Calculated properties

| crystal | space group | functional | remark | result |
|---|---|---|---|---|
| tetragonal YNbSi | No. 129 | r²SCAN | - | ρ0 × λ (∥ c) 12.71 10⁻¹⁶ Ω m² |
| monoclinic Li2CaI4 | No. 12 | PBEsol | - | harmonic mean of the directional hole effective masses 0.743 m_0; Voigt–Reuss–Hill shear modulus 5.17 GPa; VRH Young's modulus 13.60 GPa; Poisson's ratio (Voigt–Reuss–Hill average) 0.316; longitudinal acoustic velocity (polycrystalline average) 2.254 km s⁻¹ |
| Cd2LaZn3 | P6/mmm | PET-OMat-S (machine-learned potential) | without LO-TO splitting | highest Γ-point phonon frequency 183 cm⁻¹ |
| VIrRh | P63/mmc | r²SCAN | without LO-TO splitting | highest Γ-point phonon frequency 280 cm⁻¹ |